DFT results

| Formula | Case | Method | Remark | Result |
|---|---|---|---|---|
| bare Ru(0001) | reaction Si(OH)(OtBu)3 → Si(OH)(OtBu)2* + OtBu* (Si(OH)(OtBu)3 = tris(tert-butoxy)(hydroxy)silane) at a full inhibitor layer of aniline (bound by aniline → C6H6N* + ½ H2; 1.9 per nm²), 1.57 nm² cell | rev-vdW-DF2//r²SCAN+rVV10 | not checked against measurements; from a constrained structure, not a true saddle; the inhibitors move aside, over an unknown barrier | transition-state energy relative to the separated reactants 2.55 eV; activation barrier relative to the adsorbed state 3.92 eV; increase in TS energy caused by the inhibitor, relative to the uninhibited surface, each at its best site 3.46 eV |
| amorphous SiO2 with 4.1 OH/nm² | bis(N,N'-diisopropylacetamidinato)cobalt adsorbed on a full inhibitor layer of (dimethylamino)trimethylsilane (bound by SiMe3(NMe2) + H* → SiC3H9* + C2H7N; 2.8 per nm²), 1.45 nm² surface unit cell | transition-state theory on optB88-vdW//r²SCAN+rVV10 | not checked against measurements; one patch of a glass that a learned potential made; the slab has a lower form; with estimated vibrations | log10 of the molecular desorption rate constant in s⁻¹ at 150 °C 7.3; log10 of the molecular desorption rate constant in s⁻¹ at 250 °C 9.7; log10 of the molecular desorption rate constant in s⁻¹ at 350 °C 11.4 |
| amorphous Al2O3 with 7.2 OH per nm², carrying the product of O-H* + Ru(acac)2(CO)2 → O-Ru(acac)(CO)2* + Hacac | reaction Ru(acac)(CO)2* + H2 → RuH(CO)2* + Hacac, 2.22 nm² surface unit cell | r²SCAN+rVV10 | one patch of a glass that a learned potential made; the slab has a lower form | zero-point energy difference between the transition state and the separated reactants 0.11 eV |
| bare Mo(110) surface | reaction MoCl5 → MoCl4* + Cl* at a full inhibitor layer of iodoethane (bound by EtI → C2H5* + I*; 2.6 per nm²), less one molecule per cell,, supercell area 1.54 nm², p_gas = 10 Pa | transition-state theory on r²SCAN+rVV10 | not checked against measurements; an upper limit; the inhibitors move aside, over an unknown barrier; with estimated vibrations | log10 of the site-normalized net reaction rate in s⁻¹ at 250 °C, with competing channels neglected 4.1; log10 of the site-normalized net reaction rate in s⁻¹ at 400 °C, with competing channels neglected 4.1; log10 of the site-normalized net reaction rate in s⁻¹ at 550 °C, with competing channels neglected 4.0 |
| amorphous HfO2 with 6.7 OH/nm² | reaction [C6H6N]* + InMe3 → Me* + [C6H6N]InMe2 (InMe3 = trimethylindium) at a full inhibitor layer of aniline (bound by aniline + OH* → C6H6N* + H2O; 4.2 per nm²), less one molecule per cell,, 1.19 nm² surface unit cell | optB88-vdW//r²SCAN+rVV10 | not checked against measurements; one patch of a glass that a learned potential made | reaction energy from the separated reactants to the separated products 1.14 eV |
| bare Cu(111) surface | (cyclopentadienyl)tris(dimethylamido)hafnium adsorbed on a full inhibitor layer of butanoic acid (bound by nPrCOOH → C4H7O2* + ½ H2; 6.1 per nm²), less one molecule per cell,, 1.48 nm² surface unit cell | optB88-vdW//r²SCAN+rVV10 | not checked against measurements | adsorption energy for molecular (undissociated) adsorption, negative if favourable -0.83 eV |
| bare W(110) surface | reaction Hf(NMe2)4 → Hf(NMe2)3* + NMe2* (Hf(NMe2)4 = tetrakis(dimethylamido)hafnium) at a full inhibitor layer of butyltrihydroxysilane (bound by Si(nBu)(OH)3 → SiC4H11O3* + ½ H2; 5.4 per nm²), less one molecule per cell,, supercell area 1.48 nm², p_gas = 10 Pa | transition-state theory on r²SCAN+rVV10 | not checked against measurements; from a constrained structure, not a true saddle; the final products' energy is unknown; the inhibitors move aside, over an unknown barrier; the reference layer relaxed to a lower form; with estimated vibrations | log10 of the site-normalized net reaction rate in s⁻¹ at 150 °C, with competing channels neglected -61.4; log10 of the site-normalized net reaction rate in s⁻¹ at 250 °C, with competing channels neglected -51.0; log10 of the site-normalized net reaction rate in s⁻¹ at 350 °C, with competing channels neglected -43.9 |
| clean TiN(100) surface | reaction Ru(EtCp)(NC4H4) → Ru(EtCp)* + NC4H4* (Ru(EtCp)(NC4H4) = (ethylcyclopentadienyl)(pyrrolyl)ruthenium), 1.16 nm² surface unit cell | optB88-vdW//r²SCAN+rVV10 | not checked against measurements | E(adsorbed products) − E(separated reactants), with the surface annealed -2.53 eV |
| Mo native oxide, modeled as a-MoO3 with 4.1 OH/nm² | H2 adsorbed on a full inhibitor layer of bis(dimethylamino)dimethylsilane (bound by SiMe2(NMe2)2 + H* → SiC4H12N* + C2H7N; 2.0 per nm²), supercell area 1.46 nm², p_gas = 10 Pa | transition-state theory on optB88-vdW//r²SCAN+rVV10 | r2SCAN+rVV10 missed its lab check on layers' densities and losses; one patch of a glass that a learned potential made | log10 θ_eq of the intact molecule at 250 °C, neglecting reactions -7.1 |
| β-Si3N4(0001) with 6.0 Si-H/nm² and 6.0 NH/nm² | reaction N-H* + HfCp(NMe2)3 → N-Hf(C5H5)(NMe2)2* + HNMe2 (HfCp(NMe2)3 = (cyclopentadienyl)tris(dimethylamido)hafnium), 1.50 nm² surface unit cell | ωB97M-V//r²SCAN+rVV10 | not checked against measurements; the gaseous product is hardly bound there | adsorbed-product state energy with respect to the isolated reactants 0.30 eV |
| Si(100)-(2×1), with one H on each dimer atom, carrying the product of Si-H* + Ru(cymene)(chd) → Si-Ru(cymene)(chd·H)* | reaction Ru(cymene)(chd·H)* + H2 → RuH(cymene)* + chd·H2, supercell area 1.18 nm², p_gas = 10 Pa | transition-state theory on r²SCAN+rVV10 | not checked against measurements; a lower path may exist; the precursor's own reaction is doubtful; the saddle may be that of another motion | log10 of the site-normalized net reaction rate in s⁻¹ at 150 °C, with competing channels neglected -7.0; log10 of the site-normalized net reaction rate in s⁻¹ at 250 °C, with competing channels neglected -4.7; log10 of the site-normalized net reaction rate in s⁻¹ at 350 °C, with competing channels neglected -3.1; log10 of the site-normalized net reaction rate in s⁻¹ at 450 °C, with competing channels neglected -1.9 |
| non-crystalline RuO2 skin on Ru(0001) carrying 3.8 OH groups per nm² (native oxide of ruthenium, modelled) | reaction O-H* + MoO2Br2 → O-MoO2Br* + HBr, supercell area 1.57 nm², p_gas = 10 Pa | transition-state theory on rev-vdW-DF2//r²SCAN+rVV10 | this method missed its lab check on sticking probabilities; its electronic state is in doubt; one patch of a glass that a learned potential made; the product isn't quite the equation's | log10 of the rate constant of the reverse reaction in s⁻¹ at 250 °C 12.2 |